{"formula": "germanium adatom on ruthenium (101̄0)", "xc": "transition-state theory on r2SCAN+rVV10 with PBEsol's prefactor", "remark": "this method missed its lab check on barriers; the slab's magnetism may be an artefact", "single-path hopping rate in the most favourable direction at 25 °C [s⁻¹]": 14000, "single-path hopping rate in the most favourable direction at 100 °C [s⁻¹]": 960000, "single-path hopping rate in the most favourable direction at 250 °C [s⁻¹]": 1.1e+08, "single-path hopping rate in the most favourable direction at 400 °C [s⁻¹]": 1.6e+09}
{"formula": "Co adatom on pseudomorphic 2 ML W/Mo(110)", "xc": "transition-state theory on r2SCAN+rVV10", "remark": "not checked against measurements; functionals disagree on its spin; the added element's arrangement is assumed", "single-path hopping rate in the most favourable direction at 25 °C [s⁻¹]": 1200, "single-path hopping rate in the most favourable direction at 100 °C [s⁻¹]": 90000, "single-path hopping rate in the most favourable direction at 250 °C [s⁻¹]": 1.3e+07, "single-path hopping rate in the most favourable direction at 400 °C [s⁻¹]": 1.9e+08}